## KUO2(BO3) [#1]
r2SCAN, of the electrons alone, at long wavelengths results
birefringence: 0.297
refractive index: 1.820

## KNbSe2 [#187]
r2SCAN, of the electrons alone, at long wavelengths results
birefringence: 1.368
refractive index: 3.368

## TiO(C2O4) [#44]
r2SCAN, of the electrons alone, at long wavelengths results
birefringence: 0.567
refractive index: 1.829

## CaHgB4O8 [#2]
HSE06, of the electrons alone, at long wavelengths results
birefringence: 0.229
refractive index: 1.651

## CuGaCl4 [#112]
r2SCAN, of the electrons alone, at long wavelengths results
birefringence: 0.070
refractive index: 1.818

## bismuth selenide bromide (BiSeBr) [#62]
r2SCAN, of the electrons alone, at long wavelengths results
birefringence: 0.456
refractive index: 3.034

## Na3AlAs2 [Ibam]
r2SCAN, of the electrons alone, at long wavelengths results
birefringence: 0.244
refractive index: 2.537

## lithium azide (LiN3)
HSE06, of the electrons alone, at long wavelengths results
birefringence: 0.526
refractive index: 1.639

## LiSrN [#131]
r2SCAN, of the electrons alone, at long wavelengths results
birefringence: 0.226
refractive index: 2.416

## PbSc2Se4 [Pnma]
r2SCAN, of the electrons alone, at long wavelengths results
birefringence: 0.052
refractive index: 3.169

## titanium nitride fluoride (TiNF) [#57]
r2SCAN, of the electrons alone, at long wavelengths results
birefringence: 1.215
refractive index: 2.872

## ZrSnS4 [P2/m]
r2SCAN, of the electrons alone, at long wavelengths results
birefringence: 0.811
refractive index: 2.830

## demicheleite-(Cl) (bismuth sulfide chloride)
r2SCAN, of the electrons alone, at long wavelengths results
birefringence: 0.229
refractive index: 2.842

## thallous arsenate (Tl3AsO4) [#173]
r2SCAN, of the electrons alone, at long wavelengths results
birefringence: 0.074
refractive index: 2.180

## NaBaP [#129]
r2SCAN, of the electrons alone, at long wavelengths results
birefringence: 0.144
refractive index: 2.776

## Na2AlBS4 [#82]
r2SCAN, of the electrons alone, at long wavelengths results
birefringence: 0.020
refractive index: 2.069

## BaBr2Cl4 [#139]
r2SCAN, of the electrons alone, at long wavelengths results
birefringence: 0.940

## lead tetrafluorostannate (PbSnF4) [#39]
r2SCAN, of the electrons alone, at long wavelengths results
birefringence: 0.084
refractive index: 1.897

## zinc carbodiimide (ZnCN2) [#122]
r2SCAN, of the electrons alone, at long wavelengths results
birefringence: 0.458
refractive index: 1.873

## CsAg3TiS4 [#215]
r2SCAN, of the electrons alone, at long wavelengths results
birefringence: 0.000
refractive index: 2.175

## Ac(HF2)3 [#200]
HSE06, of the electrons alone, at long wavelengths results
birefringence: 0.000
refractive index: 1.490

## KScTe2 [#166]
r2SCAN, of the electrons alone, at long wavelengths results
birefringence: 0.605
refractive index: 2.667

## ordered Ge0.5Si0.5AsSe [#52]
r2SCAN, of the electrons alone, at long wavelengths results
birefringence: 0.465
refractive index: 2.859

## PdSiSe [#198]
r2SCAN, of the electrons alone, at long wavelengths results
birefringence: 0.000
refractive index: 4.929